Formula, System, Method, Remark, Result
gas-phase abstraction Ru(Me-amd)2(CO)2 + CH3 → Ru(CH3NC(CH3)NCH2)(Me-amd)(CO)2 + CH4, "Me-amd: N,N'-dimethylacetamidinate", transition-state theory with Eckart tunneling on r2SCAN-D4//ωB97X-D3(BJ), not checked against measurements, "log10 of the rate constant in cm³ molecule⁻¹ s⁻¹ (100 °C, high-pressure limit) -14.8; log10 of the rate constant in cm³ molecule⁻¹ s⁻¹ (200 °C, high-pressure limit) -14.5; log10 of the rate constant in cm³ molecule⁻¹ s⁻¹ (300 °C, high-pressure limit) -14.3; log10 of the rate constant in cm³ molecule⁻¹ s⁻¹ (400 °C, high-pressure limit) -14.1"
Si(100)-(2×1) with the dangling bond of each dimer atom saturated by H, "band of the symmetric C-H stretch of CH3 bonded to C (6 modes per cell) at the reacting site after the step Si-H* + Mo(NtBu)2(NMe2)2 → Si-Mo(NtBu)2(NMe2)* + HNMe2, cell area 1.2 nm²", r2SCAN+rVV10, the product may have lower forms, mean length of the stretching bonds 1.093 Å; Cartesian force constant between the bond's two atoms (along the bond) 29.7 eV/Å²
the reaction H2O* → OH* + H* on Ir(211) precovered with 1.6 (MeCp) per nm², 1.82 nm² cell, optB88-vdW//rev-vdW-DF2, the same calculation in rev-vdW-DF2 missed its lab check on clean surfaces' barriers, activation barrier from the adsorbed reactant 0.58 eV; reverse activation barrier from the separately adsorbed products 1.30 eV
the gas-phase protolysis PtF6 + CH3CH2OH → Pt(CH3CH2O)F5 + HF, -, transition-state theory with Eckart tunneling on PBE0-D3(BJ)//ωB97X-D3(BJ), "the same calculation in ωB97M-V missed its lab check on rates; in ωB97M-V at 300 °C it's limited by collisions, so only an upper bound; overstated, as the saddle lies below the reactants; strong spin-orbit coupling is left out", "log10 of the rate constant in cm³ molecule⁻¹ s⁻¹ (100 °C, high-pressure limit) -9.5; log10 of the rate constant in cm³ molecule⁻¹ s⁻¹ (200 °C, high-pressure limit) -9.7; log10 of the rate constant in cm³ molecule⁻¹ s⁻¹ (300 °C, high-pressure limit) -10.0; log10 of the rate constant in cm³ molecule⁻¹ s⁻¹ (400 °C, high-pressure limit) -10.3"
O interstitial at the (11-22) twin boundary in WC-type TaN, solute coverage of one atom per 0.84 nm², RPBE, not checked against measurements, Rice-Wang change in the work of separation per solute atom (negative if embrittling) (solute at its most stable site on either fracture surface) -1.66 eV
amorphous oxide with a metal composition of In:Ga:Zn = 1:3:6, "Zn atom (bonded to 4 O; 3.61 Å from the defect) at an O vacancy with one H 2.4 Å away (charge -1; as H on metal; the missing O was bonded to 2 In, 1 Ga and 1 Zn; the metals nearest to the vacant site are In at 1.7 Å, Ga at 1.9 Å, Zn at 2.3 Å, In at 2.6 Å and Zn at 3.4 Å)", DFT (r2SCAN), "such values missed their lab check; a learned potential made the glass; it may ionize in a larger cell; metals trap two of the electrons, and in HSE06 such forms are almost never as stable as charge +1", quadrupole coupling C_Q of ⁶⁷Zn -26.3 MHz; field-gradient asymmetry η 0.42
amorphous oxide with a metal composition of In:Ga:Zn = 2:3:1, "In atom (bonded to 5 O; 2.57 Å from the defect) at interstitial H (charge -1; as H on metal; nearest metals In at 1.8 Å, Zn at 1.9 Å, Ga at 2.3 Å, In at 2.6 Å and In at 3.5 Å)", HSE06 on r2SCAN geometries, "such values missed their lab check, which had only other elements; a learned potential made the glass; usually not the lowest form at this charge; includes a lasting rearrangement of the glass", quadrupole coupling C_Q of ¹¹⁵In 180 MHz
conversion of Ti(CH₃)Cl₃* + Si* to Ti(CH₃)Cl₂* + SiCl* over Ti₅Si₃(0001) with a mixed Si–Ti termination, -, harmonic transition-state theory on r2SCAN+rVV10//rev-vdW-DF2, "the same calculation in rev-vdW-DF2 missed its lab check on barriers; run without spin, with rev-vdW-DF2's change with spin added; the program warned about an electronic state; the barrier may be too low, as DFT didn't follow the whole path", "log10 of the forward rate constant in s⁻¹ (200 °C, per site at unit coverages) 3.0; log10 of the forward rate constant in s⁻¹ (300 °C, per site at unit coverages) 4.7; log10 of the forward rate constant in s⁻¹ (400 °C, per site at unit coverages) 5.9; log10 of the backward rate constant in s⁻¹ (300 °C, per site at unit coverages) 0.2"